DFT results

Crystal; Space group; System; Functional; Remark; E_form [eV]
Fe2Pd3Ni3; Pmmm; neutral Ni-on-Pd antisite (next to 4 Fe, 6 Ni and 2 Pd), 32 atoms per supercell, pure elements as reference; r²SCAN; -; 0.12
Nb2IrRh; P4/mmm; neutral Rh-on-Ir antisite, 32 atoms per supercell, pure elements as reference; GGA-PBEsol; -; 0.22
NbSnPt2S8; C2/m; neutral interstitial Sn, 24 atoms per supercell, pure elements as reference; HSE; doubtful: it includes the strain energy of another functional's geometry; 1.43
MgPdGa; P-6m2; neutral vacant Pd site, 36 atoms per supercell, pure elements as reference; r²SCAN; -; 2.08
Nb4WCr3N4; Amm2; neutral vacant Nb site (site 2 of 3), 24 atoms per supercell, pure elements as reference; HSE; doubtful: it includes the strain energy of another functional's geometry; 3.88
In3AlN3As; Pm; neutral In-on-As antisite, 32-atom cell, from the pure elements; DFT-LDA; doubtful: it includes the strain energy of another functional's geometry; -0.68
Y3PdZn3Si2; P31m; neutral interstitial Pd, 27 atoms per supercell, pure elements as reference; mBEEF; doubtful: it includes the strain energy of another functional's geometry; 1.13
WTi2SiC4; Pm; neutral vacant C site (next to 2 Si and 2 W), 32 atoms per supercell, pure elements as reference; r2SCAN+SOC; doubtful: it includes the strain energy of another functional's geometry; 1.77
In8Te4Se3S; P3m1; neutral Te-on-Se antisite (site 2 of 3), 48 atoms per supercell, pure elements as reference; rVV10; -; 0.35
Ta2SnSe4; Cm; neutral Ta-on-Se antisite (3-fold site), 35 atoms per supercell, pure elements as reference; GGA-PBEsol; -; 3.78
NbWMoS6; P3m1; neutral interstitial S, 36 atoms per supercell, pure elements as reference; r2SCAN+SOC; doubtful: it includes the strain energy of another functional's geometry; 2.64
Si4GeSn3; Cmm2; neutral Si vacancy (next to 1 Ge, 2 Si and 1 Sn), 32-atom cell, from the pure elements; mBEEF; doubtful: it includes the strain energy of another functional's geometry; 1.68
Sc5AsTe5; C2/m; neutral vacant Sc site (site 3 of 3), 33 atoms per supercell, pure elements as reference; r²SCAN; -; 1.85
TiNi2Ga; P4/mmm; neutral vacant Ti site, 32 atoms per supercell, pure elements as reference; vdW-DF2; doubtful: it includes the strain energy of another functional's geometry; 1.15
Ni2CuAl3; P21/m; neutral Al-on-Ni antisite (site 1 of 2), 24-atom cell, from the pure elements; HSE; doubtful: it includes the strain energy of another functional's geometry; 2.31
Co8Ge5Si3; R3; neutral Si-on-Ge antisite (site 3 of 3), 32 atoms per supercell, pure elements as reference; PET-OMat-S (machine-learned potential); -; -0.77
La2Y3ScTe6; P-1; neutral Sc-on-Y antisite (site 2 of 2), 36 atoms per supercell, pure elements as reference; DFT-LDA; doubtful: it includes the strain energy of another functional's geometry; 0.65
Cu8In3Sn; Cm; neutral vacant Cu site (site 4 of 4), 36 atoms per supercell, pure elements as reference; HSE; doubtful: it includes the strain energy of another functional's geometry; 0.86
KLi6IrO6; R-3m; neutral Ir-on-Li antisite, 28 atoms per supercell, pure elements as reference; rev-vdW-DF2; doubtful: it includes the strain energy of another functional's geometry; 5.27
MgYAu4Al2; R-3m; neutral Al vacancy, 32-atom cell, from the pure elements; HSE; doubtful: it includes the strain energy of another functional's geometry; 1.40
Y2Cu3InGa4; P-4m2; neutral interstitial Cu, 30 atoms per supercell, pure elements as reference; MACE-MPA-0 (machine-learned potential); doubtful; 1.23
Mg2RuFeO6; R3; neutral interstitial Li, 40 atoms per supercell, pure elements as reference; GGA-PBEsol; doubtful; -1.62
Y5Sb3; P63/mcm; neutral Y vacancy (15-fold site), 32-atom cell, Sb-rich; HSE; doubtful: it includes the strain energy of another functional's geometry; 0.52
InAl5Sb6; Pm; neutral Sb-on-Al antisite (site 5 of 5), 24 atoms per supercell, pure elements as reference; MACE-MPA-0+D3(BJ) (machine-learned potential); -; 1.11
Hf3Cu2Zn9; C2/m; neutral Zn-on-Hf antisite (18-fold site), 28 atoms per supercell, pure elements as reference; BEEF-vdW; doubtful: it includes the strain energy of another functional's geometry; 0.83
Rh3Ga4; R-3m; neutral vacant Rh site (14-fold site), 28-atom cell, Rh-rich growth conditions; r²SCAN; -; 1.39
TaRuCoGa; F-43m; neutral vacant Ru site, 32 atoms per supercell, pure elements as reference; GGA-PBEsol; -; 1.09
WMo3S6Se2; Imm2; neutral S-on-Se antisite, 24 atoms per supercell, pure elements as reference; rVV10; -; -0.65
Li2SrSiO4; I-42m; neutral Si-on-Li antisite, 32 atoms per supercell, pure elements as reference; HSE; doubtful: it includes the strain energy of another functional's geometry; 5.49
GeSiO4; Pmmm; neutral vacant O site (next to 3 Si), 48 atoms per supercell, pure elements as reference; MACE-MPA-0 (machine-learned potential); -; 5.14
Cd2ZnSSe2; Pm; neutral Cd vacancy (site 1 of 4), 48-atom cell, from the pure elements; r²SCAN; -; 3.68
Ba2Pd4ZnIn3; C222; neutral vacant Ba site, 30 atoms per supercell, pure elements as reference; PET-OMAD-S (machine-learned potential); -; 2.85